Relaxed structures from a DFT study of O on Te's site beside O on Te's site across the layer in free-standing monolayer 2H-MoTe2

They can include metastable forms and reference structures, such as a clean host or a free molecule. Learned potentials proposed many of the starting structures, and made any amorphous part.

A slab (Mo36O2Te70, charge +2), relaxed in r2SCAN+rVV10:
108
Lattice="21.2375 0 0 -10.6187 18.3922 0 0 0 20" pbc="T T F"
Te 7.03 2.046 8.212
Te 3.403 2.067 8.22
Te 10.613 2.053 8.201
Te 14.205 2.056 8.195
Te 17.836 2.069 8.208
Te -1.721 4.98 8.212
Te 1.72 4.97 8.21
Te 5.277 5.093 8.191
Te 8.838 5.108 8.199
Te 12.396 5.104 8.198
Te 15.95 5.099 8.186
Te -3.524 8.13 8.201
Te -0.005 8.121 8.195
Te 3.524 8.128 8.202
Te 7.072 8.162 8.195
Te 10.616 8.177 8.2
Te 14.169 8.172 8.2
Te -5.318 11.24 8.206
Te -1.77 11.223 8.204
Te 1.769 11.217 8.194
Te 5.312 11.238 8.203
Te 8.858 11.252 8.194
Te 12.387 11.251 8.202
Te -7.102 14.345 8.21
Te -3.559 14.312 8.208
Te -0.005 14.307 8.2
Te 3.559 14.316 8.192
Te 7.114 14.342 8.198
Te 10.619 14.341 8.187
Te -5.355 17.397 8.19
Te -1.785 17.384 8.204
Te 1.783 17.379 8.198
Te 5.354 17.403 8.187
Te -8.935 17.477 8.222
Te 8.947 17.485 8.205
O -0.006 2.049 8.829
Mo 3.501 0.025 10.002
Mo 10.623 0.009 9.993
Mo 14.188 0.013 9.987
Mo 17.754 0.023 9.989
Mo -0.002 0.353 9.997
Mo -1.475 2.896 9.994
Mo 1.465 2.891 9.999
Mo 5.246 3.078 10.001
Mo 8.824 3.069 9.997
Mo 12.409 3.058 9.991
Mo 15.992 3.077 9.99
Mo 0.008 6.071 9.995
Mo 3.503 6.069 9.996
Mo 7.055 6.115 9.996
Mo 10.62 6.13 9.995
Mo 14.172 6.124 9.994
Mo 17.721 6.07 9.994
Mo -5.291 9.182 9.997
Mo -1.766 9.165 9.995
Mo 1.758 9.16 9.992
Mo 5.304 9.174 9.991
Mo 8.838 9.204 9.994
Mo 12.391 9.196 9.997
Mo -7.093 12.284 10
Mo -3.544 12.254 9.998
Mo 0.009 12.254 9.992
Mo 3.53 12.267 9.987
Mo 7.097 12.278 9.989
Mo 10.621 12.293 9.996
Mo -1.783 15.337 9.996
Mo 1.781 15.325 9.988
Mo -5.326 15.367 10.002
Mo 5.337 15.358 9.986
Mo 8.887 15.39 9.992
Mo 12.35 15.371 10
Mo -3.581 18.385 10
O -0.009 2.049 11.164
Te 7.033 2.047 11.787
Te 3.401 2.07 11.782
Te 10.618 2.052 11.787
Te 14.207 2.052 11.783
Te 17.833 2.067 11.772
Te -1.723 4.979 11.776
Te 1.718 4.973 11.784
Te 5.277 5.098 11.805
Te 8.84 5.109 11.793
Te 12.398 5.101 11.789
Te 15.949 5.095 11.798
Te -3.523 8.127 11.789
Te -0.003 8.123 11.793
Te 3.524 8.132 11.784
Te 7.07 8.166 11.792
Te 10.614 8.177 11.79
Te 14.169 8.169 11.792
Te -5.316 11.237 11.791
Te -1.765 11.223 11.786
Te 1.773 11.219 11.786
Te 5.311 11.241 11.775
Te 12.384 11.249 11.793
Te 8.852 11.254 11.791
Te -7.104 14.344 11.793
Te -3.554 14.311 11.79
Te 0.002 14.307 11.784
Te 3.561 14.317 11.781
Te 7.109 14.343 11.779
Te 10.612 14.341 11.804
Te -5.353 17.397 11.814
Te -1.779 17.384 11.789
Te 1.788 17.377 11.78
Te 5.353 17.401 11.787
Te -8.94 17.477 11.777
Te 8.94 17.483 11.779

A slab (Mo36O2Te70, charge +1, net moment 1 μB), relaxed in r2SCAN+rVV10:
108
Lattice="21.2375 0 0 -10.6187 18.3922 0 0 0 20" pbc="T T F"
Te 7.031 2.049 8.214
Te 10.616 2.048 8.21
Te 3.399 2.068 8.22
Te 14.205 2.054 8.208
Te 17.837 2.068 8.215
Te -1.723 4.98 8.221
Te 1.72 4.976 8.22
Te 5.28 5.092 8.195
Te 8.837 5.107 8.205
Te 12.398 5.105 8.205
Te 15.951 5.094 8.194
Te -3.522 8.13 8.213
Te -0.003 8.122 8.197
Te 3.521 8.13 8.213
Te 7.072 8.165 8.206
Te 10.616 8.173 8.206
Te 14.166 8.169 8.207
Te -5.317 11.235 8.209
Te -1.772 11.222 8.212
Te 1.771 11.218 8.208
Te 5.312 11.235 8.209
Te 8.851 11.25 8.204
Te 12.388 11.248 8.207
Te -7.108 14.342 8.213
Te -3.556 14.312 8.212
Te -0.003 14.303 8.206
Te 3.555 14.314 8.205
Te 7.111 14.34 8.208
Te 10.617 14.333 8.193
Te -5.356 17.394 8.196
Te -1.787 17.382 8.208
Te 1.785 17.379 8.206
Te 5.353 17.396 8.197
Te -8.937 17.476 8.221
Te 8.94 17.479 8.214
O -0.005 2.043 8.832
Mo 3.496 0.028 10
Mo 7.037 -0.001 10
Mo 10.62 0.001 9.998
Mo 14.192 0.01 9.995
Mo 17.748 0.028 9.996
Mo -0.001 0.346 9.998
Mo -1.472 2.893 9.998
Mo 1.464 2.889 10.001
Mo 5.241 3.074 10.001
Mo 8.827 3.069 10
Mo 12.408 3.063 9.998
Mo 15.997 3.073 9.997
Mo 0.003 6.078 10.001
Mo 3.512 6.068 10.002
Mo 7.054 6.116 10.001
Mo 10.619 6.126 10
Mo 14.177 6.121 10
Mo 17.718 6.068 10
Mo -5.297 9.18 10.001
Mo -1.755 9.162 10.001
Mo 1.75 9.159 10
Mo 5.301 9.175 9.999
Mo 8.844 9.199 10
Mo 12.387 9.195 10.001
Mo -7.087 12.28 10.001
Mo -3.55 12.255 10.001
Mo 0.004 12.252 9.999
Mo 3.54 12.262 9.997
Mo 7.088 12.278 9.997
Mo 10.619 12.284 9.999
Mo -1.777 15.335 9.999
Mo 1.774 15.328 9.996
Mo -5.33 15.358 10.001
Mo 5.335 15.351 9.995
Mo 8.89 15.383 9.997
Mo 12.344 15.375 10
O -0.006 2.041 11.166
Te 7.033 2.048 11.787
Te 10.618 2.047 11.787
Te 3.399 2.067 11.782
Te 14.205 2.052 11.786
Te 17.836 2.066 11.779
Te -1.724 4.978 11.78
Te 1.72 4.975 11.782
Te 5.28 5.092 11.807
Te 8.838 5.107 11.795
Te 12.399 5.103 11.793
Te 15.951 5.092 11.804
Te -3.522 8.129 11.789
Te -0.003 8.123 11.805
Te 3.521 8.132 11.788
Te 7.072 8.166 11.794
Te 10.616 8.173 11.795
Te 14.165 8.168 11.794
Te -5.317 11.236 11.794
Te -1.771 11.223 11.789
Te 1.772 11.22 11.789
Te 5.312 11.238 11.786
Te 12.386 11.249 11.793
Te 8.85 11.251 11.793
Te -7.109 14.343 11.788
Te -3.555 14.312 11.789
Te -0.001 14.305 11.79
Te 3.556 14.316 11.786
Te 7.11 14.342 11.785
Te 10.615 14.334 11.804
Te -5.356 17.394 11.805
Te -1.785 17.382 11.79
Te 1.787 17.379 11.786
Te 5.353 17.396 11.793
Te -8.939 17.476 11.778
Te 8.938 17.479 11.779

A slab (Mo36O2Te70), relaxed in r2SCAN+rVV10:
108
Lattice="21.2375 0 0 -10.6187 18.3922 0 0 0 20" pbc="T T F"
Te 10.62 2.048 8.209
Te 3.403 2.067 8.219
Te 7.035 2.051 8.213
Te 14.205 2.051 8.217
Te 17.834 2.068 8.224
Te -1.722 4.98 8.224
Te 1.722 4.979 8.222
Te 5.286 5.096 8.194
Te 8.841 5.106 8.208
Te 12.399 5.106 8.21
Te 15.953 5.095 8.198
Te -3.523 8.131 8.217
Te 0 8.126 8.201
Te 3.523 8.133 8.215
Te 7.072 8.169 8.21
Te 10.62 8.175 8.205
Te 14.166 8.168 8.21
Te -5.313 11.237 8.209
Te -1.77 11.222 8.214
Te 1.771 11.223 8.215
Te 5.313 11.238 8.211
Te 8.851 11.25 8.21
Te 12.387 11.249 8.209
Te -7.108 14.341 8.213
Te -3.554 14.313 8.212
Te 0.001 14.305 8.208
Te 3.556 14.314 8.215
Te 7.108 14.341 8.217
Te 10.618 14.333 8.196
Te -5.351 17.395 8.196
Te -1.783 17.38 8.211
Te 1.786 17.38 8.214
Te 5.353 17.395 8.202
Te -8.939 17.477 8.222
Te 8.939 17.477 8.225
O -0.002 2.045 8.835
Mo 3.496 0.026 9.998
Mo 7.042 0.004 9.997
Mo 10.619 0.008 9.999
Mo 14.196 0.005 10.002
Mo 17.744 0.028 10.002
Mo 0.001 0.349 10.001
Mo -1.469 2.893 10.002
Mo 1.47 2.891 9.999
Mo 5.242 3.078 9.997
Mo 8.833 3.064 9.998
Mo 12.406 3.064 10.001
Mo 15.996 3.077 10.003
Mo 0 6.078 10.001
Mo 3.517 6.068 9.999
Mo 7.059 6.118 9.999
Mo 10.619 6.132 10
Mo 14.18 6.119 10.002
Mo 17.722 6.067 10.003
Mo -5.3 9.182 10.001
Mo -1.755 9.162 10.001
Mo 1.756 9.161 10.001
Mo 5.3 9.182 10.001
Mo 8.85 9.196 10
Mo 12.388 9.196 10.001
Mo -7.086 12.277 9.999
Mo -3.546 12.258 10
Mo 0 12.257 10.001
Mo 3.547 12.258 10.002
Mo 7.086 12.277 10.002
Mo 10.619 12.287 10
Mo -1.773 15.33 9.999
Mo 1.774 15.33 10.001
Mo -5.332 15.358 9.997
Mo 5.333 15.357 10.002
Mo 8.893 15.378 10.002
Mo 12.345 15.378 9.999
O 0 2.045 11.166
Te 10.618 2.048 11.79
Te 3.404 2.067 11.776
Te 7.034 2.051 11.781
Te 14.203 2.051 11.786
Te 17.835 2.067 11.78
Te -1.721 4.98 11.78
Te 1.724 4.978 11.776
Te 5.286 5.094 11.803
Te 8.84 5.105 11.79
Te 12.397 5.106 11.792
Te 15.952 5.095 11.806
Te -3.523 8.133 11.786
Te 0.001 8.126 11.801
Te 3.524 8.131 11.785
Te 7.072 8.168 11.791
Te 10.619 8.175 11.796
Te 14.165 8.169 11.792
Te -5.313 11.239 11.79
Te -1.771 11.223 11.787
Te 1.771 11.223 11.788
Te 5.314 11.237 11.792
Te 8.851 11.249 11.792
Te 12.387 11.25 11.791
Te -7.108 14.342 11.783
Te -3.555 14.314 11.785
Te 0 14.306 11.793
Te 3.556 14.314 11.789
Te 7.109 14.34 11.787
Te 10.619 14.334 11.805
Te -5.351 17.395 11.798
Te -1.784 17.38 11.785
Te 1.784 17.38 11.787
Te 5.353 17.395 11.802
Te -8.937 17.477 11.776
Te 8.94 17.477 11.779

A slab (Mo36O2Te70), relaxed in r2SCAN+rVV10:
108
Lattice="21.2375 0 0 -10.6187 18.3922 0 0 0 20" pbc="T T F"
Te 7.041 2.047 8.214
Te 10.627 2.044 8.21
Te 14.211 2.046 8.216
Te 3.409 2.063 8.217
Te 17.841 2.062 8.221
Te -1.715 4.975 8.219
Te 1.729 4.975 8.219
Te 5.293 5.091 8.194
Te 8.848 5.102 8.208
Te 12.404 5.102 8.209
Te 15.959 5.09 8.195
Te -3.517 8.127 8.213
Te 0.008 8.121 8.197
Te 3.531 8.128 8.214
Te 7.08 8.165 8.211
Te 10.626 8.171 8.206
Te 14.172 8.164 8.209
Te -5.307 11.233 8.21
Te -1.763 11.218 8.213
Te 1.779 11.219 8.215
Te 5.322 11.234 8.213
Te 8.858 11.245 8.212
Te 12.393 11.245 8.21
Te -7.103 14.337 8.215
Te -3.548 14.309 8.213
Te 0.009 14.301 8.21
Te 3.564 14.309 8.217
Te 7.115 14.337 8.219
Te 10.624 14.329 8.199
Te -5.346 17.391 8.197
Te -1.776 17.375 8.213
Te 1.793 17.375 8.216
Te 5.36 17.39 8.203
Te -8.932 17.472 8.22
Te 8.943 17.472 8.223
O 0.006 2.039 8.831
Mo 3.501 0.023 9.997
Mo 7.049 0 9.998
Mo 10.625 0.003 10.001
Mo 14.203 0.001 10.002
Mo 17.751 0.023 10.002
Mo 0.007 0.343 9.999
Mo -1.462 2.888 9.997
Mo 1.477 2.887 9.996
Mo 5.247 3.072 9.996
Mo 8.839 3.061 9.999
Mo 12.414 3.06 10.001
Mo 16.003 3.073 10
Mo 0.007 6.074 9.997
Mo 3.524 6.063 9.997
Mo 7.066 6.114 9.999
Mo 10.626 6.127 10.001
Mo 14.186 6.115 10
Mo 17.728 6.062 9.998
Mo -5.292 9.177 10
Mo -1.748 9.156 9.998
Mo 1.762 9.156 10
Mo 5.306 9.177 10.002
Mo 8.857 9.192 10.003
Mo 12.395 9.192 10.002
Mo -7.08 12.273 10.001
Mo -3.539 12.254 10
Mo 0.008 12.251 10.001
Mo 3.553 12.253 10.003
Mo 7.094 12.273 10.005
Mo 10.626 12.281 10.003
Mo -1.767 15.325 10
Mo 1.782 15.325 10.003
Mo -5.326 15.353 9.999
Mo 5.34 15.352 10.004
Mo 8.899 15.375 10.004
Mo 12.352 15.376 10.001
O 0.007 2.04 11.164
Te 7.039 2.047 11.782
Te 10.625 2.044 11.79
Te 14.212 2.048 11.786
Te 3.409 2.063 11.776
Te 17.843 2.064 11.778
Te -1.714 4.975 11.776
Te 1.729 4.975 11.775
Te 5.291 5.089 11.802
Te 8.847 5.101 11.791
Te 12.405 5.102 11.792
Te 15.961 5.091 11.803
Te -3.516 8.126 11.783
Te 0.007 8.119 11.799
Te 3.529 8.125 11.785
Te 7.079 8.162 11.792
Te 10.626 8.169 11.797
Te 14.173 8.164 11.792
Te -5.306 11.233 11.79
Te -1.764 11.217 11.786
Te 1.777 11.216 11.788
Te 5.32 11.232 11.794
Te 8.859 11.244 11.795
Te 12.395 11.245 11.793
Te -7.101 14.338 11.785
Te -3.549 14.309 11.786
Te 0.006 14.3 11.793
Te 3.562 14.309 11.791
Te 7.116 14.337 11.789
Te 10.627 14.33 11.806
Te -5.346 17.392 11.799
Te -1.779 17.376 11.787
Te 1.791 17.376 11.789
Te 5.36 17.392 11.804
Te -8.93 17.475 11.778
Te 8.946 17.474 11.78

A slab (Mo36O2Te70, charge -1, net moment 1 μB), relaxed in r2SCAN+rVV10:
108
Lattice="21.2375 0 0 -10.6187 18.3922 0 0 0 20" pbc="T T F"
Te 3.453 2.043 8.207
Te 7.051 2.039 8.211
Te 10.614 2.039 8.207
Te 14.178 2.05 8.199
Te 1.724 4.953 8.224
Te 5.289 5.088 8.198
Te 8.839 5.103 8.214
Te 12.386 5.102 8.219
Te 15.921 5.112 8.186
Te -0.004 8.108 8.201
Te 3.521 8.124 8.221
Te -3.536 8.154 8.197
Te 7.071 8.168 8.217
Te 10.616 8.176 8.212
Te 14.162 8.18 8.22
Te -5.309 11.246 8.208
Te -1.763 11.216 8.222
Te 1.777 11.216 8.218
Te 5.317 11.237 8.218
Te 8.852 11.251 8.22
Te 12.388 11.252 8.218
Te -7.091 14.331 8.215
Te -3.539 14.307 8.213
Te 0.013 14.299 8.209
Te 3.566 14.313 8.22
Te 7.115 14.347 8.227
Te 10.626 14.332 8.205
Te -8.894 17.443 8.211
Te -5.326 17.379 8.197
Te -1.77 17.369 8.213
Te 1.796 17.377 8.224
Te 5.366 17.407 8.207
Te 8.961 17.485 8.229
Te 17.825 2.109 8.265
Te -1.764 4.965 8.262
O 0.099 1.985 8.821
Mo 3.527 0.007 9.997
Mo 10.62 0.003 10.002
Mo 14.203 0.018 10.003
Mo 17.758 0.027 10.001
Mo 0.075 0.306 9.998
Mo -1.361 2.83 9.994
Mo 1.543 2.846 9.994
Mo 12.389 3.044 10.002
Mo 5.268 3.062 9.997
Mo 8.835 3.054 10.001
Mo 15.904 3.111 10
Mo 0.006 6.066 9.996
Mo 3.517 6.055 9.998
Mo 7.057 6.115 10.003
Mo 10.609 6.133 10.005
Mo 14.162 6.128 10.003
Mo 17.646 6.129 9.998
Mo -1.763 9.149 9.999
Mo -5.29 9.205 10.002
Mo 1.751 9.155 10.001
Mo 5.297 9.18 10.005
Mo 8.849 9.196 10.008
Mo 12.381 9.202 10.007
Mo -7.076 12.279 10.005
Mo -3.541 12.259 10.002
Mo 0.01 12.254 10.003
Mo 3.55 12.256 10.006
Mo 7.087 12.279 10.009
Mo 10.621 12.288 10.009
Mo -5.314 15.346 10.001
Mo -1.76 15.322 10.002
Mo 1.782 15.322 10.005
Mo -8.866 15.363 10.003
Mo 5.336 15.363 10.007
Mo 8.904 15.383 10.006
Mo -3.558 18.386 9.999
O 0.099 1.988 11.169
Te 17.829 2.112 11.731
Te -1.762 4.963 11.729
Te 3.45 2.044 11.784
Te 7.048 2.039 11.787
Te 10.613 2.039 11.797
Te 14.18 2.051 11.805
Te 1.722 4.95 11.767
Te 5.285 5.084 11.8
Te 8.837 5.1 11.792
Te 12.387 5.101 11.787
Te 15.925 5.112 11.814
Te -0.005 8.103 11.796
Te 3.518 8.119 11.782
Te -3.534 8.151 11.802
Te 7.069 8.164 11.794
Te 10.617 8.174 11.802
Te 14.165 8.178 11.788
Te -5.307 11.245 11.798
Te -1.764 11.213 11.781
Te 1.774 11.213 11.789
Te 5.315 11.235 11.797
Te 8.852 11.25 11.798
Te 12.391 11.252 11.796
Te -7.088 14.334 11.791
Te -3.539 14.308 11.79
Te 0.01 14.299 11.797
Te 3.564 14.313 11.792
Te 7.116 14.349 11.788
Te 10.629 14.336 11.808
Te -8.893 17.449 11.787
Te -5.327 17.382 11.801
Te -1.772 17.37 11.789
Te 1.795 17.379 11.783
Te 5.368 17.411 11.801
Te 8.964 17.492 11.774

A slab (Mo36O2Te70, charge -1, net moment 1 μB), relaxed in r2SCAN+rVV10:
108
Lattice="21.2375 0 0 -10.6187 18.3922 0 0 0 20" pbc="T T F"
Te 10.622 2.04 8.205
Te 14.187 2.04 8.21
Te 17.784 2.044 8.209
Te 7.057 2.051 8.198
Te -1.725 4.951 8.227
Te 5.313 5.111 8.186
Te 8.85 5.102 8.215
Te 12.398 5.102 8.21
Te 15.949 5.088 8.197
Te -3.52 8.122 8.217
Te 0.005 8.105 8.202
Te 3.535 8.152 8.197
Te 7.074 8.179 8.214
Te 10.621 8.176 8.204
Te 14.168 8.167 8.21
Te -5.314 11.237 8.209
Te -1.774 11.215 8.213
Te 1.764 11.214 8.219
Te 5.308 11.245 8.204
Te 8.848 11.252 8.21
Te 12.387 11.251 8.21
Te -7.114 14.348 8.217
Te -3.564 14.314 8.213
Te -0.011 14.299 8.206
Te 3.539 14.307 8.21
Te 7.09 14.333 8.21
Te 10.611 14.334 8.197
Te -5.367 17.41 8.203
Te -1.795 17.378 8.219
Te 1.771 17.37 8.21
Te 5.327 17.381 8.197
Te 8.893 17.446 8.209
Te -8.962 17.488 8.227
Te 3.408 2.11 8.267
Te 1.762 4.961 8.266
O -0.102 1.984 8.825
Mo 3.479 0.027 10
Mo 7.036 0.018 10
Mo 10.617 0.003 9.999
Mo 17.711 0.008 9.998
Mo -0.078 0.303 9.999
Mo -1.545 2.846 9.999
Mo 1.359 2.828 9.999
Mo 8.846 3.046 10
Mo 5.331 3.111 10
Mo 12.402 3.055 9.999
Mo 15.968 3.063 9.998
Mo -0.007 6.064 9.999
Mo 3.589 6.127 10
Mo 7.075 6.129 10
Mo 10.627 6.134 9.999
Mo 14.179 6.116 9.998
Mo 17.719 6.056 9.999
Mo 1.763 9.15 9.999
Mo -5.297 9.181 9.999
Mo -1.751 9.155 9.999
Mo 5.291 9.204 9.999
Mo 8.856 9.202 9.999
Mo 12.39 9.197 9.998
Mo -7.086 12.28 9.999
Mo -3.549 12.256 9.999
Mo -0.009 12.254 9.999
Mo 3.541 12.259 9.999
Mo 7.077 12.279 9.998
Mo 10.617 12.287 9.998
Mo -1.781 15.323 9.999
Mo 1.761 15.322 9.999
Mo 5.314 15.346 9.998
Mo -5.336 15.363 9.999
Mo 8.867 15.364 9.998
Mo 12.335 15.383 9.999
Mo 3.558 18.387 9.998
O -0.102 1.984 11.173
Te 3.408 2.11 11.733
Te 1.761 4.961 11.733
Te 10.623 2.04 11.793
Te 14.187 2.04 11.786
Te 17.784 2.043 11.788
Te 7.058 2.051 11.803
Te -1.725 4.951 11.771
Te 5.313 5.112 11.814
Te 8.85 5.103 11.784
Te 12.399 5.102 11.787
Te 15.949 5.087 11.799
Te -3.52 8.122 11.78
Te 0.005 8.105 11.796
Te 3.535 8.153 11.802
Te 7.074 8.18 11.784
Te 10.621 8.176 11.793
Te 14.167 8.167 11.787
Te -5.315 11.237 11.788
Te -1.774 11.214 11.785
Te 1.765 11.215 11.779
Te 5.309 11.246 11.793
Te 8.848 11.252 11.787
Te 12.387 11.251 11.787
Te -7.115 14.348 11.78
Te -3.564 14.314 11.785
Te -0.01 14.299 11.792
Te 3.54 14.307 11.787
Te 7.09 14.333 11.786
Te 10.61 14.334 11.799
Te -5.367 17.409 11.797
Te -1.794 17.378 11.78
Te 1.772 17.37 11.787
Te 5.327 17.381 11.8
Te 8.892 17.445 11.788
Te -8.963 17.488 11.771

A slab (Mo36O2Te70, charge -1, net moment 1 μB), relaxed in HSE06:
108
Lattice="21.0747 0 0 -10.5374 18.2512 0 0 0 20" pbc="T T F"
Te 3.436 2.024 8.217
Te 6.996 2.025 8.223
Te 10.527 2.026 8.215
Te 14.06 2.038 8.205
Te 1.709 4.916 8.235
Te 5.248 5.051 8.204
Te 8.764 5.067 8.221
Te 12.28 5.068 8.227
Te 15.784 5.082 8.191
Te -0.009 8.048 8.206
Te -3.517 8.098 8.203
Te 3.489 8.062 8.231
Te 7.012 8.108 8.225
Te 10.527 8.118 8.218
Te 14.044 8.125 8.227
Te -1.754 11.129 8.232
Te 1.759 11.132 8.226
Te -5.274 11.164 8.216
Te 5.272 11.153 8.224
Te 8.778 11.169 8.227
Te 12.287 11.171 8.225
Te -7.038 14.222 8.226
Te -3.512 14.197 8.223
Te 0.009 14.191 8.218
Te 3.533 14.205 8.228
Te 7.058 14.242 8.237
Te 10.542 14.223 8.21
Te -5.28 17.243 8.207
Te -1.757 17.236 8.223
Te 1.779 17.247 8.234
Te -8.816 17.303 8.22
Te 5.32 17.276 8.211
Te 8.889 17.354 8.24
Te 17.677 2.102 8.283
Te -1.764 4.932 8.28
O 0.122 1.956 8.83
Mo 3.509 0.002 10.001
Mo 10.535 0.007 10.004
Mo 14.094 0.022 10.004
Mo 17.612 0.024 10.002
Mo 0.086 0.292 10
Mo -1.332 2.797 9.997
Mo 1.546 2.821 9.998
Mo 5.229 3.046 10
Mo 8.765 3.035 10.003
Mo 12.285 3.024 10.003
Mo 15.763 3.103 10
Mo 0.004 6.029 9.998
Mo 3.493 6.005 10
Mo 6.998 6.07 10.004
Mo 10.518 6.091 10.005
Mo 14.043 6.088 10.003
Mo 17.488 6.09 9.998
Mo -5.257 9.142 10.003
Mo -1.753 9.077 10.001
Mo 1.73 9.088 10.002
Mo 5.253 9.113 10.006
Mo 8.775 9.13 10.008
Mo 12.278 9.138 10.007
Mo -7.027 12.185 10.006
Mo -3.52 12.166 10.004
Mo 0.007 12.162 10.004
Mo 3.52 12.164 10.007
Mo 7.028 12.187 10.009
Mo 10.535 12.198 10.009
Mo -5.272 15.228 10.005
Mo -1.748 15.205 10.005
Mo 1.764 15.205 10.006
Mo 12.271 15.241 10.006
Mo 5.287 15.251 10.007
Mo 8.839 15.266 10.007
Mo -3.531 18.244 10.003
O 0.121 1.959 11.165
Te 17.681 2.105 11.715
Te -1.763 4.93 11.713
Te 3.434 2.025 11.783
Te 6.993 2.025 11.781
Te 10.527 2.027 11.793
Te 14.063 2.04 11.8
Te 1.707 4.916 11.761
Te 5.244 5.05 11.799
Te 8.764 5.065 11.787
Te 12.282 5.067 11.78
Te 15.787 5.082 11.809
Te -0.01 8.045 11.793
Te -3.515 8.094 11.798
Te 3.486 8.058 11.773
Te 7.01 8.105 11.787
Te 10.528 8.116 11.795
Te 14.047 8.123 11.78
Te -1.754 11.126 11.774
Te 1.757 11.129 11.783
Te -5.272 11.162 11.794
Te 5.27 11.152 11.79
Te 8.778 11.168 11.79
Te 12.289 11.17 11.79
Te -7.037 14.224 11.785
Te -3.512 14.197 11.786
Te 0.008 14.19 11.793
Te 3.532 14.206 11.786
Te 7.057 14.244 11.779
Te 10.543 14.226 11.805
Te -5.281 17.245 11.8
Te -1.758 17.237 11.786
Te 1.78 17.249 11.775
Te -8.817 17.308 11.784
Te 5.321 17.28 11.798
Te 8.89 17.359 11.766

A slab (Mo36O2Te70, charge -2), relaxed in r2SCAN+rVV10:
108
Lattice="21.2375 0 0 -10.6187 18.3922 0 0 0 20" pbc="T T F"
Te 7.053 2.046 8.196
Te 10.618 2.039 8.213
Te 14.186 2.038 8.207
Te 17.784 2.046 8.215
Te -1.733 4.949 8.237
Te 5.305 5.107 8.19
Te 8.841 5.1 8.217
Te 12.394 5.102 8.219
Te 15.948 5.088 8.209
Te -3.525 8.13 8.212
Te 0 8.103 8.21
Te 3.528 8.15 8.196
Te 7.067 8.174 8.216
Te 10.615 8.173 8.205
Te 14.166 8.171 8.215
Te -5.315 11.237 8.211
Te -1.778 11.212 8.217
Te 1.759 11.214 8.222
Te 5.304 11.242 8.213
Te 8.845 11.249 8.219
Te 12.389 11.249 8.215
Te -7.111 14.342 8.212
Te -3.568 14.312 8.217
Te -0.015 14.296 8.206
Te 3.538 14.308 8.216
Te 7.089 14.334 8.208
Te 10.61 14.335 8.21
Te -5.369 17.405 8.21
Te -1.797 17.374 8.222
Te 1.771 17.368 8.217
Te 5.331 17.383 8.205
Te 8.895 17.447 8.213
Te -8.967 17.484 8.235
Te 3.41 2.103 8.262
Te 1.756 4.964 8.263
O -0.066 2.004 8.827
Mo 3.475 0.03 10
Mo 7.037 0.021 10
Mo 14.175 0.003 10
Mo 17.718 0.012 10
Mo -0.074 0.321 10
Mo -1.526 2.836 10
Mo 1.383 2.839 10
Mo 8.83 3.044 10
Mo 12.408 3.046 10
Mo 5.328 3.099 10
Mo 15.957 3.053 10
Mo -0.006 6.058 10
Mo 3.576 6.128 10
Mo 7.065 6.124 10
Mo 10.614 6.136 10
Mo 14.175 6.124 10
Mo 17.719 6.081 10
Mo 1.766 9.149 10
Mo -5.293 9.185 10
Mo -1.764 9.151 10
Mo 5.282 9.192 10
Mo 8.851 9.19 10
Mo 12.38 9.192 10
Mo -7.081 12.282 10
Mo -3.553 12.254 10
Mo -0.014 12.256 10
Mo 3.533 12.257 10
Mo 7.072 12.289 10
Mo 10.621 12.28 10
Mo -1.781 15.317 10
Mo 1.752 15.316 10
Mo 5.32 15.341 10
Mo -5.344 15.355 10
Mo 8.854 15.363 10
Mo 12.357 15.374 10
Mo -0.007 18.389 10
O -0.066 2.004 11.173
Te 3.41 2.103 11.738
Te 1.756 4.963 11.737
Te 7.053 2.046 11.805
Te 10.618 2.038 11.787
Te 14.186 2.038 11.793
Te 17.784 2.046 11.785
Te -1.733 4.949 11.763
Te 5.305 5.107 11.81
Te 8.841 5.1 11.783
Te 12.394 5.102 11.781
Te 15.948 5.088 11.791
Te -3.525 8.129 11.788
Te 0 8.103 11.79
Te 3.528 8.15 11.804
Te 7.067 8.174 11.784
Te 10.615 8.173 11.795
Te 14.166 8.171 11.785
Te -5.315 11.237 11.79
Te -1.778 11.212 11.783
Te 1.759 11.214 11.778
Te 5.304 11.242 11.787
Te 8.845 11.249 11.781
Te 12.389 11.249 11.785
Te -7.111 14.342 11.788
Te -3.567 14.312 11.783
Te -0.015 14.296 11.794
Te 3.538 14.308 11.783
Te 7.089 14.334 11.792
Te 10.61 14.335 11.79
Te -5.369 17.405 11.791
Te -1.797 17.374 11.778
Te 1.771 17.368 11.783
Te 5.331 17.383 11.795
Te 8.895 17.446 11.787
Te -8.967 17.484 11.765
